Calculated properties

DD-PBE0 predicts that an O vacancy filled by one H in amorphous In-Ga-Zn oxide, In:Ga:Zn atomic ratio 3:1:1 (E_F = E_C, 21 sampled sites capable of trapping electrons) (remark: a learned potential made the glass; not checked against measurements) has a percentage of sites whose stable charge state is +1 of 100 %.
DD-PBE0 predicts that H_O in a-InWO (In:W = 5:1) (E_F = E_C, 12 sampled sites capable of trapping electrons) (remark: a learned potential made the glass; not checked against measurements; single trapped electrons weren't searched, and may be lower in hybrids) has a percentage of sites whose stable charge state is +1 of 58 % and a percentage of sites whose stable charge state is -1 of 42 %.
HISS predicts that interstitial hydrogen in amorphous gallium tin oxide (Ga:Sn = 1:1) (E_F = E_C, 12 sampled sites capable of trapping electrons) (remark: a learned potential made the glass; not checked against measurements) has a percentage of sites whose stable charge state is +1 of 83 % and a percentage of sites whose stable charge state is -1 of 17 %.
r2SCAN gives interstitial hydrogen in amorphous indium yttrium oxide (In:Y = 5:1) (E_F = E_C, 12 sampled sites capable of trapping electrons) (remark: a learned potential made the glass; not checked against measurements) a percentage of sites whose stable charge state is +1 of 100 %.